formula & system & method & remark & O K-edge XANES onset shift (same atom, with defect minus without) [eV] & O K-edge XAS centroid shift vs. the same atom in the defect-free structure [eV] \\
\hline
InGaZnO$_4$ in the amorphous phase & O atom (of a hydroxyl; neighbours Ga at 2.02 Å (which has 5 O), In at 2.28 Å (6 O), In at 2.33 Å (5 O); H at 0.983 Å; 0.98 Å from the defect) at interstitial H (charge +1; as a hydroxyl; nearest metals In at 2.5 Å, In at 2.7 Å, In at 2.7 Å, Ga at 2.7 Å and Ga at 2.8 Å) & LAK with a full core hole on r2SCAN geometries & such values missed their lab check; a learned potential made the glass & 2.04 & 1.07 \\
amorphous In2O3 & O atom (neighbours In at 2.09 Å (which has 6 O), In at 2.09 Å (5 O), In at 2.23 Å (5 O); 3.59 Å from the defect) at an O vacancy (charge +2; the missing O was bonded to 3 In; nearest metals In at 2.5 Å, In at 2.9 Å, In at 3.2 Å, In at 3.6 Å and In at 3.8 Å) & r2SCAN with half a core hole & such values missed their lab check; a learned potential made the glass; includes a lasting rearrangement of the glass & 0.15 & 0.14 \\
amorphous In-Ga-Zn-O (In:Ga:Zn = 2:1:2) & O atom (neighbours In at 2.13 Å (which has 5 O), In at 2.20 Å (6 O), In at 2.22 Å (5 O), In at 2.52 Å (6 O); 2.34 Å from the defect) at an O vacancy (charge +2; the missing O was bonded to 3 In and 1 Zn; nearest metals In at 2.1 Å, Zn at 2.1 Å, In at 2.3 Å, In at 2.7 Å and In at 3.3 Å) & LAK with a full core hole on r2SCAN geometries & such values missed their lab check; a learned potential made the glass & -0.23 & 0.27 \\
amorphous In-Ga-Zn-O (In:Ga:Zn = 3:1:1) & O atom (neighbours Ga at 1.88 Å (which has 4 O), Zn at 2.04 Å (3 O), In at 2.12 Å (5 O), Zn at 2.15 Å (5 O); 2.56 Å from the defect) at an O vacancy (charge 0; the missing O was bonded to 2 In and 2 Zn; nearest metals In at 1.8 Å, Zn at 2.0 Å, Zn at 2.1 Å, In at 2.4 Å and Zn at 3.2 Å) & LAK with a full core hole on r2SCAN geometries & such values missed their lab check; a learned potential made the glass & -0.81 & -0.18 \\
a-InZnO (In:Zn = 1:1) & O atom (neighbours Zn at 2.00 Å (which has 4 O), Zn at 2.02 Å (4 O), Zn at 2.09 Å (4 O), In at 2.20 Å (6 O); 3.44 Å from the defect) at an O vacancy (charge 0; the missing O was bonded to 1 In and 3 Zn; nearest metals In at 1.7 Å, Zn at 1.7 Å, Zn at 1.7 Å, Zn at 2.6 Å and Zn at 3.3 Å) & r2SCAN with half a core hole & such values missed their lab check; a learned potential made the glass & 0.30 & -0.14 \\
amorphous In-Ga-Zn-O (In:Ga:Zn = 4:2:3) & O atom (neighbours Ga at 1.90 Å (which has 3 O), In at 2.07 Å (5 O), In at 2.33 Å (6 O), In at 2.40 Å (5 O); 2.42 Å from the defect) at an O vacancy (charge 0; the missing O was bonded to 2 In and 1 Ga; nearest metals Ga at 1.6 Å, In at 1.8 Å, In at 1.9 Å, In at 3.1 Å and Ga at 3.3 Å) & LAK with a full core hole on r2SCAN geometries & such values missed their lab check; a learned potential made the glass & -0.52 & -0.20 \\
amorphous In-Ga-Zn-O (In:Ga:Zn = 5:1:3) & O atom (of a hydroxyl; neighbours In at 2.21 Å (which has 6 O), In at 2.25 Å (5 O), In at 2.37 Å (6 O); H at 1.000 Å; 1.0 Å from the defect) at interstitial H (charge +1; as a hydroxyl; nearest metals Zn at 2.3 Å, In at 2.6 Å, In at 2.7 Å, In at 2.8 Å and In at 2.9 Å) & r2SCAN with a full core hole & such values missed their lab check; a learned potential made the glass & 1.39 & 1.16 \\
amorphous In-Ga-Zn oxide (In:Ga:Zn = 1:3:2) & O atom (neighbours Ga at 1.82 Å (which has 4 O), Zn at 1.87 Å (4 O), Ga at 1.88 Å (3 O); 3.06 Å from the defect) at an O vacancy (charge 0; the missing O was bonded to 3 Ga; nearest metals Ga at 1.4 Å, Ga at 1.7 Å, Ga at 1.9 Å, Zn at 3.5 Å and Zn at 3.5 Å) & r2SCAN with a full core hole & such values missed their lab check; a learned potential made the glass & -0.54 & 0.10 \\
a-InZnO (In:Zn = 1:3) & O atom (neighbours Zn at 1.95 Å (which has 4 O), Zn at 2.00 Å (4 O), Zn at 2.02 Å (4 O), Zn at 2.12 Å (3 O); 3.7 Å from the defect) at an O vacancy (charge 0; the missing O was bonded to 2 In and 2 Zn; nearest metals In at 1.4 Å, Zn at 2.1 Å, In at 2.7 Å, Zn at 3.2 Å and Zn at 3.3 Å) & r2SCAN with half a core hole & such values missed their lab check; a learned potential made the glass; includes a lasting rearrangement of the glass & -0.15 & -0.18 \\
amorphous In-Ga-Zn oxide (In:Ga:Zn = 1:2:1) & O atom (of a hydroxyl; neighbours Ga at 1.87 Å (which has 4 O), In at 2.21 Å (6 O), Zn at 2.30 Å (5 O); H at 0.977 Å; 0.98 Å from the defect) at interstitial H (charge +1; as a hydroxyl; nearest metals Ga at 2.4 Å, Zn at 2.7 Å, In at 2.7 Å, Ga at 2.8 Å and In at 3.0 Å) & r2SCAN with a full core hole & such values missed their lab check; a learned potential made the glass & 2.29 & 0.85 \\
Ga$_2$O$_3$ in the amorphous phase & O atom (neighbours Ga at 1.82 Å (which has 4 O), Ga at 1.89 Å (4 O), Ga at 2.11 Å (5 O); 2.31 Å from the defect) at an O vacancy (charge +2; the missing O was bonded to 4 Ga; nearest metals Ga at 2.1 Å, Ga at 2.2 Å, Ga at 2.3 Å, Ga at 2.4 Å and Ga at 3.3 Å) & r2SCAN with a full core hole & such values missed their lab check; a learned potential made the glass & 0.09 & -0.51 \\
amorphous In-Ga-Zn-O (In:Ga:Zn = 3:1:2) & O atom (of a hydroxyl; neighbours In at 2.21 Å (which has 6 O), In at 2.21 Å (5 O), In at 2.21 Å (6 O); H at 0.999 Å; 1.0 Å from the defect) at interstitial H (charge +1; as a hydroxyl; nearest metals Ga at 2.4 Å, In at 2.6 Å, In at 2.6 Å, Zn at 2.7 Å and In at 2.8 Å) & r2SCAN with half a core hole & such values missed their lab check; a learned potential made the glass & 2.20 & 1.67 \\
amorphous In-Ga-Zn-O (In:Ga:Zn = 10:1:1) & O atom (neighbours In at 2.08 Å (which has 5 O), In at 2.17 Å (5 O), In at 2.31 Å (6 O), In at 2.42 Å (6 O); 2.47 Å from the defect) at an O vacancy (charge +2; the missing O was bonded to 4 In; nearest metals In at 2.3 Å, In at 2.4 Å, In at 2.4 Å, In at 2.8 Å and In at 3.4 Å) & r2SCAN with a full core hole & such values missed their lab check; a learned potential made the glass & -0.89 & 0.45 \\
amorphous In-Ga-Zn-O (In:Ga:Zn = 1:1:2) & O atom (neighbours Zn at 1.92 Å (which has 4 O), Zn at 1.97 Å (6 O), In at 2.12 Å (5 O), Ga at 2.17 Å (6 O); 2.95 Å from the defect) at an O vacancy (charge 0; the missing O was bonded to 1 In, 1 Ga and 2 Zn; nearest metals Zn at 1.8 Å, Ga at 2.1 Å, In at 2.5 Å, Zn at 2.6 Å and Zn at 2.9 Å) & LAK with a full core hole on r2SCAN geometries & such values missed their lab check; a learned potential made the glass & -0.78 & 0.03 \\
a-InGaO (In:Ga = 1:1) & O atom (of a hydroxyl; neighbours In at 2.13 Å (which has 6 O), In at 2.16 Å (5 O), Ga at 2.28 Å (6 O); H at 0.985 Å; 0.99 Å from the defect) at interstitial H (charge +1; as a hydroxyl; nearest metals In at 2.6 Å, Ga at 2.8 Å, In at 2.8 Å, Ga at 3.0 Å and Ga at 3.0 Å) & r2SCAN with half a core hole & such values missed their lab check; a learned potential made the glass & 1.90 & 1.15 \\
amorphous In-Ga-Zn-O (In:Ga:Zn = 1:3:6) & O atom (neighbours Ga at 1.82 Å (which has 4 O), Ga at 1.84 Å (4 O), Zn at 2.12 Å (4 O); 2.24 Å from the defect) at an O vacancy (charge +2; the missing O was bonded to 1 Ga and 3 Zn; nearest metals Zn at 1.9 Å, Zn at 2.4 Å, Ga at 2.8 Å, Zn at 3.0 Å and Zn at 3.1 Å) & r2SCAN with a full core hole & such values missed their lab check; a learned potential made the glass & -0.22 & -0.49 \\